Calculated properties

Crystal; Symmetry; Method; Result
garnet-type Ca₃Fe₂Ge₃O₁₂; -; r2SCAN+U; net magnetic moment μ 0.00 μB per atom
BaMg2O3; I4/mmm; r2SCAN meta-GGA; "calculated density 4.87 g/cc; energy relative to competing phases 68 meV per atom; atomization energy per atom 5.16 eV per atom"
V2SCl3; C2/c; r2SCAN+U+rVV10; net magnetic moment μ 0.00 μB per atom
YbZrF₆; Fm3̄m; r2SCAN, of the electrons alone; "RI 2.341; birefringence δ 0.000"